1. Al2Ge2La (space group P-3m1, trigonal): DFT-PBEsol lowest optical phonon at the zone centre (negative if imaginary) 100.1 cm⁻¹
2. K2TeCl3Br3 (space group R3m): HSE03 calculated smallest direct gap 2.999 eV
3. Ga-II (space group I-43d, cubic), -1% biaxial strain in the (111) plane: DFT-r2SCAN lattice constant a 5.960 Å, density 6.563 g/cm³, mean distance to the nearest neighbour 2.771 Å, shortest distance from Ga to its first shell of neighbours 2.771 Å, strain normal to the (111) plane 1.057 % [experiment: unstrained Ga (Cmce): density = 5.904 g/cm³ (near STP)]
4. ordered InTe0.5S0.5 (space group Fmmm, orthorhombic): DFT-r2SCAN (remark: doubtful: the gap is so narrow that the bands may be inverted) mean electron effective mass 0.55 electron masses